DFT results

| Compound | Symmetry | Method | Width of hyperbolic range [eV] | Mean interband ε2 from 800 to 2500 nm |
|---|---|---|---|---|
| MgNiAl3 | #62 | r²SCAN | 0.00 | 64 |